Within r2SCAN, Si solute in PtAl₂ (space group Fm3̄m, no. 225) (chemical potentials bounded by the elemental phases or spontaneous vacancy formation, competing compounds not considered) (remark: this method missed its lab check) is found to have an equilibrium E_a for Al-vacancy-assisted diffusion from the ground-state site, Pt-rich of 2.40 eV and an activation energy for Al-vacancy-mediated diffusion at equilibrium under Al-rich conditions, referenced to the most stable site of 5.11 eV.